Crystal, Space group, Functional, Permittivity at 633 nm (ε1), Permittivity at 633 nm (ε2)
Hf3Ir3GaGe2, P-62m, DFT-r2SCAN, 8.4, 20
Au₂Ba₃Zn₃, Cmcm, DFT-r2SCAN, -9.0, 10
CLa₂, R3̄m, r2SCAN+rVV10, 10, 19
IrY₂Zn, Fm3̄m, DFT-r2SCAN, 0.07, 5.5
CuIn₂Ti, P4/mmm, DFT-r2SCAN, 8.4, 18
CaRh₂YZn, Imm2, DFT-r2SCAN, -0.05, 16
AlGe₃Zr₂, Amm2, DFT-r2SCAN, 11, 21
Sb₂SnTe₃Y₆, C2/m, r2SCAN+rVV10, 7.3, 8.4